Simulation summary

At the MACE-MPA-0+D3(BJ) (machine-learned potential) level, B8 beryllium monosulfide shows a volume of 12.0 Å³ per atom.
At the HSE06 hybrid DFT level, ordered Ge0.5Si4.5C in Pmm2 ([100] axis strained uniaxially by +1.6%) shows a volume of 16.6 Å³ per atom.
According to r2SCAN meta-GGA, SnSi2 in I41/amd has a volume of 24.6 Å³ per atom.
At the HSE06 hybrid DFT level, CaMgS2 in Cmcm shows a volume of 22.3 Å³ per atom.
According to HSE06 hybrid DFT, ordered Ba0.75Ca0.25 in Fm-3m has a volume of 60.5 Å³ per atom.
At the rev-vdW-DF2 level, Zr3TiP2Te4 in Pm shows a volume of 24.6 Å³ per atom.
At the MACE-MPA-0 (machine-learned potential) level, Y6AlGaC2 in Fm-3m shows a volume of 22.9 Å³ per atom.
According to HSE06 hybrid DFT, SrBeAsH in P3m1 has a volume of 16.2 Å³ per atom.